Simulation summary

* SrScF5 [P-1]: DFT-PBEsol volumetric mass density 3.571 g/cc, nearest-neighbor distance averaged over all atoms 2.107 angstrom, lattice parameter along the a axis 3.335 angstrom, b 4.474 angstrom, lattice parameter c 7.548 angstrom, average distance from the Sc site to its 4 nearest neighbors 2.021 angstrom
* Li₂SnPbBr₆ [Pm, No. 6]: DFT-r2SCAN volumetric mass density 4.199 g/cc, nearest-neighbor distance averaged over all atoms 2.697 angstrom, lattice parameter along the a axis 7.196 angstrom, b 4.400 angstrom, lattice parameter c 10.23 angstrom, ∠(a, c) of the conventional cell 90.22 deg
* Ga₂Te₂S₃ [C2/m, No. 12]: r2SCAN+D3(BJ) volumetric mass density 4.515 g/cc, nearest-neighbor distance averaged over all atoms 2.455 angstrom, lattice parameter along the a axis 13.03 angstrom, b 3.760 angstrom, lattice parameter c 9.036 angstrom, ∠(a, c) of the conventional cell 125.4 deg
* YGaO₂Se [P4mm, No. 99]: DFT-r2SCAN volumetric mass density 5.476 g/cc, nearest-neighbor distance averaged over all atoms 2.124 angstrom, lattice parameter along the a axis 3.764 angstrom, lattice parameter c 5.771 angstrom, average distance from the Se site to the atoms in its nearest-neighbour shell 2.364 angstrom
* Hg₃SSe₂ [P31m, No. 157]: DFT-r2SCAN volumetric mass density 7.726 g/cc, nearest-neighbor distance averaged over all atoms 2.612 angstrom, lattice parameter along the a axis 7.465 angstrom, lattice parameter c 7.053 angstrom, average distance from the Hg site to its 4 nearest neighbors 2.642 angstrom
* Sc2Zr2Cu [I4/mmm]: DFT-r2SCAN volumetric mass density 5.312 g/cc, nearest-neighbor distance averaged over all atoms 2.946 angstrom, lattice parameter along the a axis 3.170 angstrom, lattice parameter c 20.89 angstrom, average distance from the Cu site to its 12 nearest neighbors 2.921 angstrom
* MoAu [Pmmn, No. 59]: DFT-r2SCAN volumetric mass density 14.69 g/cc, nearest-neighbor distance averaged over all atoms 2.732 angstrom, lattice parameter along the a axis 3.323 angstrom, b 3.324 angstrom, lattice parameter c 5.994 angstrom, average distance from the Mo site to its 12 nearest neighbors 2.895 angstrom
* GaSn₃C₃N [Pm, No. 6]: DFT-r2SCAN volumetric mass density 6.613 g/cc, nearest-neighbor distance averaged over all atoms 2.099 angstrom, lattice parameter along the a axis 5.676 angstrom, b 3.498 angstrom, lattice parameter c 6.019 angstrom, ∠(a, c) of the conventional cell 90.14 deg